First-principles data

Task: estimate the r²SCAN-D4//ωB97X-D3(BJ) result for the gas-phase abstraction reaction of H atoms with RuOF<sub>4</sub> to give RuOF<sub>3</sub> and HF (remark: the same calculation in ωB97M-V missed its lab check on transition metals' reaction enthalpies).
Answer: ΔH<sub>r</sub>(T = 298 K) -227.7 kJ/mol

Task: estimate the scalar-relativistic ωB97M-V result for a single gas-phase pair of neutral Xe and Pt atoms (zero of energy at infinitely separated atoms, lowest electronic state obtained) (remark: not checked against measurements).
Answer: pair potential V(r) at r = 0.9 Å 546.2 eV, pair potential V(r) at r = 1 Å 345.8 eV and pair potential V(r) at r = 1.1 Å 219.6 eV

Task: estimate the r2SCAN result for a Ga atom (bonded to 4 O; 3.46 Å from the defect) at an O vacancy holding two H (charge +2; as one H on metal and a hydroxyl; the missing O was bonded to 2 In and 2 Zn; nearest metals Zn at 1.9 Å, Zn at 2.0 Å, In at 2.3 Å, In at 2.7 Å and Ga at 3.5 Å) in low-density amorphous InGaZnO<sub>4</sub> (5.24 g/cm³) (remark: not checked against measurements; a learned potential made the glass; without the cell's charged background, about 0.2 eV higher per unit of positive charge; with the core hole its sign may differ).
Answer: Ga 1s binding energy shift in the initial-state approximation, relative to the Ga mean in the pristine film 0.15 eV and initial-state Ga 1s core-level shift (CLS) from the same atom's binding energy in the pristine structure -0.20 eV

Task: estimate the r²SCAN with HSE06 band edges result for S incorporated on the O sublattice in B-O<sub>5</sub>Ta<sub>2</sub> (2-fold Ta-coordinated 4e site, d<sub>avg</sub> = 1.91 Å, growth conditions minimizing the formation energy, μ_S = -0.18 eV and μ_O = -3.04 eV with the elemental references set to zero) (remark: an unsure finite-size correction; not checked against measurements).
Answer: E<sub>form</sub> at the VBM (q = +6) -11.23 eV

Q: What does RPBE on rescaled rev-vdW-DF2 geometries give for one Ru atom filling a monovacancy 2.2 Å beneath the Nb(110) surface (remark: the same calculation in rev-vdW-DF2 missed its lab check on pure metals)?
A: The reaction energy ΔE for host + Ru(s) → Ru-substituted host + Nb(s) is -0.71 eV and the segregation energy E<sub>seg</sub> with respect to the same type of site at a depth of 4.6 Å (negative if this site is favoured) is 0.35 eV.

Task: estimate the r²SCAN+rVV10 result for bare m-ZrO<sub>2</sub>(-111) with adsorbed Si<sub>2</sub>H<sub>6</sub> (coverage 0.75 per nm², reacted: split into SiH3 (on O) and SiH3 (on Zr), 1 Si-Si bond opened) (remark: not checked against measurements; other products may be lower).
Answer: reactive adsorption energy relative to the gas-phase molecule (negative = exothermic) -1.37 eV

Task: estimate the HSE06 (relaxed in HSE06) result for nitrogen substituting for oxygen in amorphous gallium zinc oxide with Ga:Zn = 1:2 (fourfold O site in the pristine host, with Ga at 1.87 Å and Zn at 1.99, 2.20 and 2.21 Å) (remark: a learned potential made the glass; not checked against measurements, and a related check on crystals missed; the RPA puts such levels lower in energy; one site in one model).
Answer: (−/+) transition level below the conduction band 1.47 eV

Task: estimate the r²SCAN+rVV10 on rescaled rev-vdW-DF2 geometries result for atomic Cl on the Pd(111) surface (1.7 Cl atoms/nm², most stable site) (remark: the same calculation in rev-vdW-DF2 missed its lab check on pure metals).
Answer: adsorption energy (Cl taken from gaseous HCl minus ½ H2, negative if exothermic) -1.15 eV

Task: estimate the ωB97M-V/SMD//B3LYP-D4 result for the aqueous cleavage of the Ge-O bond of GeH(GeH3)2-OH (a cluster model of germanium) by HF with H3O⁺ (3 further explicit waters, etchant at 1 mol/L, its parts already together, associative path) (remark: this method missed its lab check; a structure keeps a stray imaginary mode).
Answer: E<sub>elec</sub> rel. to isolated reactants (TS1, Ge-F formation/H transfer) -47.2 kJ/mol

Task: estimate the B2GP-PLYP-D3(BJ)//ωB97X-D3(BJ) result for the Cl-loss channel forming Al(CF<sub>3</sub>)Cl⁻ in DEA to gaseous Al(CF<sub>3</sub>)Cl<sub>2</sub> (remark: not checked against measurements).
Answer: minimum energy thermochemically required for the reaction at 0 K 2.58 eV

Task: estimate the ωB97M-V//ωB97X-D3(BJ) result for gaseous RhO (name: rhodium monoxide) (remark: the doublet is spin-contaminated, so the true gap may differ much).
Answer: electronic spin-state splitting E<sub>doublet</sub> − E<sub>quartet</sub> 0.35 eV

Q: What does rev-vdW-DF2 give for ring-C5 adsorbed on Ru(10-15) (ring-C5: a ring of bare carbon atoms) (remark: this method missed its lab check)?
A: The formation energy relative to CH<sub>4</sub>(g) and H<sub>2</sub>(g) is 8.52 eV.

Task: estimate the r²SCAN+rVV10 result for a stack of α-In2Se3-type Ga2Se3 (fourfold side down), α-In2Se3-type Ga2Se3 (fourfold side up) and α-In2Se3-type Ga2Se3 (fourfold side up) (bottom to top) in AbBcA BaCcB CbAaC stacking (stacking written from the bottom layer up, anion sites capitalized) (remark: not checked against measurements).
Answer: interlayer distance between the facing atomic planes of layers 1 and 2 from the bottom 3.212 Å and interlayer distance between the facing atomic planes of layers 2 and 3 from the bottom 3.285 Å

Q: What does TASK on r²SCAN geometries give for In2O3 (Ia-3) with Tl on 3.12% of the In sites (9.5×10²⁰ cm⁻³) (periodic array of neutral dopants, site beside 6 O, at the undoped r2SCAN lattice, site symmetry 2, no spin-orbit coupling) (remark: not checked against measurements; another form is close in energy, and other methods may prefer it)?
A: The root-mean-square matrix element for electron scattering by dopants, multiplied by the cell volume, at wavevector transfer 0.62 Å⁻¹ and 1.21 eV from the band edge is 160 eV Å³.

Task: estimate the HISS result for interstitial Cl in amorphous In-Zn oxide (In:Zn = 1:5) (at a site where it rests at charge -1 as a chloride ion, with Cl bonded to Zn at 2.55 Å, In at 2.55 Å, Zn at 2.77 Å, Zn at 2.81 Å, Fermi level at the conduction band minimum, against ½Cl2) (remark: a learned potential made the glass; not checked against measurements; one site in one model; includes a lasting rearrangement of the glass).
Answer: E^f (q = -1) -1.62 eV

Task: estimate the r²SCAN+rVV10 result for the reaction Zr(NMe2)4 → C8H23N4Zr* + H* (by C-H scission; Zr(NMe2)4 = tetrakis(dimethylamido)zirconium) at a full inhibitor layer of bis(dimethylamino)dimethylsilane (bound by SiMe2(NMe2)2 → SiC4H12N* + C2H6N*; 1.3 per nm²), less one molecule per cell, on bare W(110) slab (A = 1.48 nm² per cell) (remark: not checked against measurements; its electronic state is in doubt).
Answer: activation barrier from the adsorbed state 0.37 eV

Task: estimate the ωB97M-V/C-PCM//B3LYP-D4 result for the solution-phase Si-Si bond oxidation of Si(SiH<sub>3</sub>)<sub>2</sub>(OH)-SiH<sub>3</sub> (Si cluster model, oxidizer: H<sub>2</sub>O<sub>2</sub>, solvent: water) (microsolvated by 6 additional H2O, etchant at 1 M, multistep oxidative route, not the lowest identified) (remark: this method missed its lab check).
Answer: ΔG‡(25 °C, largest rise from reactants or any earlier minimum) 98.6 kJ/mol

Q: What does r²SCAN+rVV10//rev-vdW-DF2 give for a layer of F* adatoms on Si-terminated TiSi(210) (axis convention b < c < a) (in-plane cell area 0.97 nm²) (remark: not checked against measurements; the surface itself rearranges)?
A: The mean formation energy per adsorbate at 16.4 per nm², against F<sub>2</sub>(g) is -3.95 eV.

Task: estimate the r²SCAN+rVV10 result for the reaction H(g) + Cl* → HCl(g) (abstraction by a radical) at a surface Ge atom next to Ge on Si(001)-(2×1):Cl (A = 2.36 nm² per surface cell).
Answer: ΔZPE‡ (transition state minus adsorbed state) -0.02 eV, zero-point energy correction to the transition-state energy relative to the separated reactants 0.02 eV, zero-point correction to E<sub>ads</sub> before reaction 0.03 eV and ZPE contribution to the overall reaction energy, with reactants and products both at infinite separation 0.14 eV

Q: What does scalar-relativistic r²SCAN give for a single gas-phase pair of neutral Kr and Os atoms (lowest state found, head-on (180° c.m. scattering), c.m. energies) (remark: not checked against measurements)?
A: The turning-point distance for a collision energy of 300 eV is 0.938 Å, the turning-point distance for a collision energy of 1000 eV is 0.692 Å and the turning-point distance for a collision energy of 3000 eV is 0.510 Å.

Task: estimate the PBE0-D3(BJ)//ωB97X-D3(BJ) result for dissociative electron attachment to gas-phase ZnH(CF<sub>3</sub>) forming CF<sub>3</sub>⁻ and ZnH (remark: not checked against measurements).
Answer: minimum energy thermochemically required for the reaction at 0 K 1.46 eV

Q: What does transition-state theory on r²SCAN+rVV10 give for the reaction Hf-O + NH3 → Hf-NH2 + H-O of one molecule with one Hf-O bond in amorphous HfO2 (at one 2.25 Å bond picked as typical, with the attacked Hf bonded to 6 O, and the leaving O to 3 Hf at angles of 106° and 140° to the bond) (remark: not checked against measurements; a learned potential made the glass; other bonds change too; includes the molecule's move from another atom, where it may react more easily; the attacked bond doesn't fully break; no tunnelling or back reaction)?
A: The common logarithm of the preexponential factor A in s⁻¹ (T = 25 °C, zero-point contribution included) is 14.9, the common logarithm of the preexponential factor A in s⁻¹ (T = 400 °C, zero-point contribution included) is 13.9 and the common logarithm of the preexponential factor A in s⁻¹ (T = 900 °C, zero-point contribution included) is 13.5.

Q: What does r²SCAN+rVV10 give for the reaction Si-O + NH3 → Si-NH2 + H-O of one molecule with one Si-O bond in amorphous Si<sub>36</sub>O<sub>75</sub>H<sub>6</sub> cell representing SiO<sub>2</sub> with one OH per six silicon atoms (single reaction site picked for a low TS: breaking bond 1.63 Å, first shell of attacked Si 4 O, first shell of leaving O 2 Si, angle at leaving atom 138°) (remark: not checked against measurements; the glass is a bond-switching model)?
A: The relative energy ΔE of the reactant complex (free gas + empty glass = 0) is -0.54 eV.

Task: estimate the harmonic transition-state theory on optB88-vdW//rev-vdW-DF2 result for the reaction Al(acac)Cl* → Al(acac)* + Cl* on Al-terminated θ-CuAl2(001) (acac: acetylacetonate) (remark: the same calculation in rev-vdW-DF2 missed its lab check on barriers; the surface itself rearranges).
Answer: log₁₀ of the forward rate constant k<sub>f</sub> (s⁻¹) at 200 °C 2.5, log₁₀ of the forward rate constant k<sub>f</sub> (s⁻¹) at 300 °C 4.4, log₁₀ of the forward rate constant k<sub>f</sub> (s⁻¹) at 400 °C 5.7 and log10 of the reverse reaction rate per site in s⁻¹ at unit coverages and 300 °C 10.2